Simulation summary

r2SCAN meta-GGA gives IrVO$_5$ (C2/c) a lattice vibrational free energy at 50 K of 76 meV/atom, a lattice vibrational free energy at 100 K of 74 meV/atom, a lattice vibrational free energy at 200 K of 66 meV/atom, a lattice vibrational free energy at 298 K of 51 meV/atom, a lattice vibrational free energy at 600 K of -30 meV/atom and a lattice vibrational free energy at 1000 K of -191 meV/atom.
r2SCAN+rVV10 gives ordered SrSe$_{0.2}$S$_{0.8}$ (C2/m) a lattice vibrational free energy at 50 K of 28 meV/atom, a lattice vibrational free energy at 100 K of 24 meV/atom, a lattice vibrational free energy at 200 K of 4 meV/atom, a lattice vibrational free energy at 298 K of -26 meV/atom, a lattice vibrational free energy at 600 K of -165 meV/atom and a lattice vibrational free energy at 1000 K of -408 meV/atom.
r2SCAN meta-GGA gives Sr3Gd4O9 (R3) a lattice vibrational free energy at 50 K of 47 meV/atom, a lattice vibrational free energy at 100 K of 44 meV/atom, a lattice vibrational free energy at 200 K of 30 meV/atom, a lattice vibrational free energy at 298 K of 6 meV/atom, a lattice vibrational free energy at 600 K of -106 meV/atom and a lattice vibrational free energy at 1000 K of -312 meV/atom.
r2SCAN+U gives VO$_2$ (Pbca) a lattice vibrational free energy at 50 K of 75 meV/atom, a lattice vibrational free energy at 100 K of 74 meV/atom, a lattice vibrational free energy at 200 K of 69 meV/atom, a lattice vibrational free energy at 298 K of 56 meV/atom, a lattice vibrational free energy at 600 K of -16 meV/atom and a lattice vibrational free energy at 1000 K of -166 meV/atom.